Computed values

NiAuSb4 (P21/c) was studied in r²SCAN, where its ε_2 at 3 eV excluding the intraband (Drude) term equals 18 and its ε_2 at 5 eV excluding the intraband (Drude) term equals 5.9.
Yb2CdSb2 (Cmc2_1) was studied in r2SCAN+rVV10, where its ε_2 at 0.5 eV excluding the intraband (Drude) term equals 13, its ε_2 at 0.75 eV excluding the intraband (Drude) term equals 13, its ε_2 at 1 eV excluding the intraband (Drude) term equals 11, its ε_2 at 1.25 eV excluding the intraband (Drude) term equals 10, its ε_2 at 1.5 eV excluding the intraband (Drude) term equals 7.6 and its ε_2 at 2 eV excluding the intraband (Drude) term equals 5.8.
Hf3Fe2Ir (P4/mmm) was studied in r²SCAN, where its ε_2 at 0.5 eV excluding the intraband (Drude) term equals 48, its ε_2 at 0.75 eV excluding the intraband (Drude) term equals 31, its ε_2 at 1 eV excluding the intraband (Drude) term equals 25, its ε_2 at 1.25 eV excluding the intraband (Drude) term equals 21, its ε_2 at 1.5 eV excluding the intraband (Drude) term equals 20 and its ε_2 at 2 eV excluding the intraband (Drude) term equals 19.
LaRhAu (P2_1/c) was studied in r²SCAN, where its ε_2 at 3 eV excluding the intraband (Drude) term equals 14 and its ε_2 at 5 eV excluding the intraband (Drude) term equals 8.8.